First-principles data

| Crystal | Theory | Remark | High-frequency relative permittivity ε∞ of the film normal to the interface |
|---|---|---|---|
| tetragonal lanthanum oxybromide (001) deposited on fcc copper(100) | r²SCAN+rVV10 | this method missed its lab check | 4.27 |
| P4/nmm LaOF(001) on P63/mmc Ti(10-10) | r²SCAN+rVV10 | this method missed its lab check | 3.15 |
| tetragonal barium titanate (110) (distorted by relaxation) deposited on ML tungsten disulfide | r²SCAN+rVV10 | this method missed its lab check | 5.59 |
| P41212 SiO2(101) on P-6m2 WC(11-20) | r²SCAN+rVV10 | this method missed its lab check | 2.25 |